{"formula": "2×1-reconstructed Si(100) slab with both atoms of every dimer singly Cl-terminated", "case": "C atom (bonded to 2 H and 2 C; one of 2 alike) of intact adsorbed BuNH2, adsorption density 0.85 nm⁻²", "xc": "r²SCAN ΔSCF on r²SCAN+rVV10 geometries", "remark": "not checked against measurements", "core-level C 1s binding-energy shift (relative to C bonded to 2 H and 2 C in gaseous BuNH2, a mean over 2 such atoms) [eV]": 0.35, "initial-state part of the C 1s shift (relative to C bonded to 2 H and 2 C in gaseous BuNH2, a mean over 2 such atoms) [eV]": 1.36, "final-state (screening) part of the C 1s shift (relative to C bonded to 2 H and 2 C in gaseous BuNH2, a mean over 2 such atoms) [eV]": -1.01}
{"formula": "magnesium oxide", "sg": "#225", "case": "Li atom occupying a Mg lattice site adjacent to a Ti atom occupying a Mg lattice site (LiMg–TiMg), charge 0, spin 1/2, about Cs symmetry, nucleus: Li with 6 O at 2.08 to 2.24 Å, part of the defect, 3.0 Å from the atom with the most spin", "xc": "PBEsol on HSE06 geometries", "isotropic HFCC of ⁷Li [MHz]": -0.12, "⁷Li dipolar hyperfine coupling T (A∥ = a_iso + 2T) [MHz]": 1.06, "quadrupole coupling constant χ(⁷Li) [MHz]": -0.02, "atomic spin population (Voronoi partitioning) [electrons]": 0.001}
{"formula": "pristine Cu(110)", "case": "ordered monolayer of the thiol C4H10S (R-SH → RS* + ½ H2, R = butyl), grafting density 4.46 molecules/nm², 2 per simulation cell", "xc": "BEEF-vdW on rev-vdW-DF2 geometries", "remark": "not checked against measurements", "bare-surface work function Φ0 [eV]": 4.65}
{"formula": "β-Si3N4(0001) with NH2 and NH coverages of 6.0 and 6.0 nm⁻²", "case": "band of the symmetric N-H stretch of weakly hydrogen-bonded NH2 bonded to Si (2 modes per cell) at the reacting site after the step N-MoF5* + NH3 → N-MoF4(NH2)* + HF (earlier: MoF6 binds at N-H and loses F as HF; one surface proton had also moved), 1.5 nm² surface cell", "xc": "rev-vdW-DF2", "remark": "such values missed their lab check in r2SCAN+rVV10; the product may have lower forms", "intensity-weighted average harmonic wavenumber [cm-1]": 3398}
{"formula": "surface reaction Al(CH3)Cl_ads → AlCl_ads + CH3_ads at the Al/Ru-terminated (110) surface of RuAl", "xc": "RPBE//rev-vdW-DF2", "remark": "this method puts whole depositions too far uphill", "ΔrE for separately adsorbed species [eV]": 0.04}
{"formula": "Al3Y", "sg": "P63/mmc", "case": "interstitial Y", "xc": "RPBE", "remark": "the same calculation in r2SCAN missed its lab check on diffusion in compounds; a lower path may exist", "migration energy along c, referenced to the lowest-energy metastable state on the migration path [eV]": 1.12}
{"formula": "the gas-phase abstraction Ti(N(CH3)2)2Cl2 + NH2 → Ti(CH3NCH2)(N(CH3)2)Cl2 + NH3", "xc": "ωB97X-D3(BJ)", "C–H interatomic distance for the bond that reacts in the first reactant [Å]": 1.11, "MBO of the reacting C–H bond in reactant 1": 0.95, "Hirshfeld partial charge on the Ti atom of the first reactant [e]": 0.45, "Hirshfeld charge of the reaction-site C atom in the first reactant [e]": -0.05}
{"formula": "GaAl3P4 (gallium aluminum phosphide)", "sg": "#215", "case": "Cu in an interstitial position (Cu(i)), alloy with ordered site occupancies", "xc": "r²SCAN with HSE06 band edges + a hydrogenic model with r²SCAN's band mass", "remark": "a lower state may be missing; less sure for a partly filled d or f shell", "(+1/0) charge transition level above the VBM [eV]": 2.16, "donor ionization energy (+1/0) [eV]": 0.15}
{"formula": "dissociation of adsorbed CF4 into adsorbed CF3 and F on W(110)", "xc": "r²SCAN+rVV10//rev-vdW-DF2", "remark": "not checked against measurements", "ΔrE for separately adsorbed species [eV]": -1.85}
{"formula": "Hf0.5Zr0.5O2 with the monoclinic P21/c structure, N incorporated on 3.12% of anion sites, O-site vacancies (1.56%) providing charge compensation", "case": "0% biaxial strain relative to the polar phase's (001) plane, lowest-energy orientation for this phase, one Hf16Zr16O61N2 SQS cell", "xc": "DFT (PBEsol)", "remark": "not checked against measurements", "second-longest pseudocubic lattice parameter [Å]": 5.239}
{"formula": "gas-phase oxygen transfer MoCp(CO)(NO) + N2O → MoOCp(CO)(NO) + N2", "xc": "PW6B95-D3(BJ)//ωB97X-D3(BJ) (ωB97X-V for some structures)", "remark": "the same calculation in ωB97M-V missed its lab check on activation energies; a far lower saddle may exist", "ΔH‡(298 K) relative to separated reactants on the singlet surface [kJ/mol]": 2.8}
{"formula": "rutile titanium dioxide", "case": "Mn atom occupying a Ti lattice site (MnTi), μ_tot(q = +1) = 4 μB, μ_tot(q = 0) = 3 μB", "xc": "DD-r²SCAN", "remark": "the same atoms are lower as another defect; depends on the cell's size; such values missed their lab check", "ħω_eff, charge state q = +1, along the +1/0 configuration coordinate [meV]": 25, "lattice relaxation energy in charge state 0, starting from the relaxed structure of charge state +1 [eV]": 1.16, "Huang–Rhys factor in charge state 0, starting from the geometry of charge state +1": 36, "ħω_eff, charge state q = 0, along the +1/0 configuration coordinate [meV]": 27, "PL FWHM (0 K, electron capture, initial charge +1) [eV]": 0.49}
{"formula": "(0001)-oriented wurtzite GaN between short-circuited vanadium-terminated VN(111) electrodes", "case": "t = 8 cation layers, B1 VN strain-matched to the film, single-domain state", "xc": "HSE06 band edges on the r²SCAN+rVV10 line-up", "remark": "this method missed its lab check; an interface reacted; carriers spilled into the film in r2SCAN+rVV10, so barriers and fields reflect a pinned band edge, not the interface; in GaN, electron barriers came out too high and hole barriers too low", "electron barrier height for polarization directed away from the interface [eV]": -0.37, "EC − EF at the interface that the polarisation points towards [eV]": 1.85, "hole SBH at the interface on the tail side of the polarization vector [eV]": 3.58, "φBp at the interface where P points from the film into the electrode [eV]": 1.36}
{"formula": "gaseous ZrH(vinyl)3", "case": "name: hydridotrivinylzirconium", "xc": "ωB97M-V without VV10//ωB97X-D3(BJ)", "remark": "not checked against measurements", "isotropic static electronic polarizability [Å³]": 17.4}
{"formula": "bare Mo(110) surface", "case": "band of the antisymmetric Mo-O stretch of O bonded to three Mo (the higher in wavenumber of 2 such; one mode per cell) at the reacting site after the step OH* → O* + H* (earlier: OH is adsorbed alone), 1.1 nm² surface cell", "xc": "DFT (PBEsol)", "remark": "not checked against measurements; the product may have lower forms", "per-cell infrared absorption intensity for light polarized normal to the surface [km/mol]": 0.0}
{"formula": "OH⁻ attack on a SiH2(GeH3)-GeH3 cluster representing SiGe with Si–Ge bond rupture in aqueous medium", "case": "1 explicit waters beyond the reactants, c(etchant) = 1 mol/L, associative", "xc": "DLPNO-CCSD(T)/CBS//B3LYP-D4 plus ωB97M-V/SMD solvation", "remark": "this method missed its lab check; with so few waters the barrier may be far off; ωB97M-V's barriers for Ge and SiGe are far above those from measured etch rates", "maximum Gibbs energy rise from the reactants or any minimum to a later transition state at 25 °C [kJ/mol]": 44.6, "log10 of the per-bond transition state theory rate in s⁻¹ at 25 °C in 1 M etchant": 5.0}
{"formula": "a bilayer of MoSiGeN4 (N-Ge-N-Mo-N-Si-N from the bottom) on MoSiGeN4 (N-Si-N-Mo-N-Ge-N from the bottom) in AbBcBbA BcCaCcB stacking", "case": "sites lettered from the bottom, anions in capitals", "xc": "rev-vdW-DF2 with spin-orbit coupling", "remark": "not checked against measurements", "ΔV (electrostatic potential averaged over atomic sites, top layer − bottom layer) [mV]": 79.5}
{"formula": "ferroelectric Pca2_1 ZrO2(001) film sandwiched between O-terminated RuO2(100) electrodes under short-circuit conditions", "case": "8 cation planes thick, rutile RuO2 strained to fit the film, abrupt single-domain model, polarization counted from cubic fluorite, polarized from bottom to top, with one O moved from the film's outermost layer into the electrode at the top interface, one per 80 Å², neutral cell", "xc": "PBEsol with a finer k-mesh on r²SCAN+rVV10 geometries", "remark": "the same calculation in r2SCAN+rVV10 missed its lab check; an electrode reconstructed; an energy is sensitive to spin; the film's middle turned into the tetragonal phase", "net energy of relocating that O atom into the electrode [eV]": 4.21}
{"formula": "gas-phase reaction Rh(hfac)(CO) + CH3CH2I → Rh(C2H5)(hfac)I(CO)", "case": "hfac: hexafluoroacetylacetonate", "xc": "transition-state theory with Eckart tunneling on r²SCAN-D4//ωB97X-D3(BJ)", "remark": "the same calculation in ωB97M-V missed its lab check on rates; overstated, as the saddle lies below the reactants; may be far slower at low pressure; backside and radical paths weren't searched", "base-10 logarithm of the limiting high-pressure rate constant k∞ in cm³ molecule⁻¹ s⁻¹ at 100 °C": -9.7, "base-10 logarithm of the limiting high-pressure rate constant k∞ in cm³ molecule⁻¹ s⁻¹ at 200 °C": -9.6, "base-10 logarithm of the limiting high-pressure rate constant k∞ in cm³ molecule⁻¹ s⁻¹ at 300 °C": -9.8, "base-10 logarithm of the limiting high-pressure rate constant k∞ in cm³ molecule⁻¹ s⁻¹ at 400 °C": -10.4}
{"formula": "amorphous GaF3", "case": "reaction Ga* + 3 F* + 3 Zn(C2H5)2(g) → Ga vacancy + Ga(C2H5)3(g) + 3 ZnF(C2H5)(g) at a top Ga atom (originally bonded to 5 F), 1.39 nm² cell", "xc": "RPBE//r²SCAN+rVV10", "remark": "r2SCAN+rVV10 missed its lab check on which materials etch; one site of one small amorphous model", "overall energy of reaction per atom etched [eV]": 1.00}
{"formula": "gaseous Y(NEtMe)(OH)", "case": "name: (ethylmethylamido)(hydroxo)yttrium", "xc": "ωB97M-V//ωB97X-D3(BJ)", "remark": "not checked against measurements", "adiabatic ionization potential with rearrangement of the cation [eV]": 5.12}
{"formula": "bare rutile GeO2(110)", "case": "ordered monolayer of the amine C18H39N (R-NH2 → RNH2*, R = octadecyl), 2.8 molecules per nm², 1 per cell", "xc": "rev-vdW-DF2", "remark": "this kind of calculation missed its lab check; sensitive to the slab's thickness; such changes were mostly too negative", "change in work function after coating, taken as the vacuum-level step with band bending neglected [eV]": -2.76}
{"formula": "hexagonal lanthanum oxide", "sg": "#164", "case": "Mn in an interstitial position (Mn(i))", "xc": "HSE06 hybrid DFT", "remark": "a lower state may be missing; a further charge may be stable; this method missed its lab check", "lowest stable defect charge state [e]": -5}
{"formula": "exchange reaction WH3(O)F(g) + AlH3(g) → WH4(O)(g) + AlH2F(g)", "xc": "collision-limit rate theory on ωB97M-V//ωB97X-D3(BJ)", "remark": "not checked against measurements; no saddle was found, and the real rate may be far lower; the pair may be trapped as a complex", "common logarithm of an upper bound on the high-pressure-limit reaction probability per collision at 100 °C": -0.6, "common logarithm of an upper bound on the high-pressure-limit reaction probability per collision at 200 °C": -0.4, "common logarithm of an upper bound on the high-pressure-limit reaction probability per collision at 300 °C": -0.3, "common logarithm of an upper bound on the high-pressure-limit reaction probability per collision at 400 °C": -0.2}